DFT results

r2SCAN gives the (110) surface of pyrite-type MgF₂ (F termination above Mg₂F₂, from the bulk band edges) an electron affinity (EA) of 1.10 eV.